crystal, case, functional, remark, quadrupole coupling C_Q of ¹⁷O [MHz], field-gradient asymmetry η
amorphous InGaZnO4 of low density (5.24 g/cm³), "O atom (bonded to 1 In and 2 Ga; 2.98 Å from the defect) at an O vacancy (charge 0; the missing O was bonded to 2 Ga and 1 Zn; nearest metals Ga at 1.4 Å, Ga at 1.6 Å, Zn at 2.2 Å, Ga at 3.3 Å and In at 3.3 Å)", r2SCAN, such values missed their lab check; a learned potential made the glass, 3.80, 0.44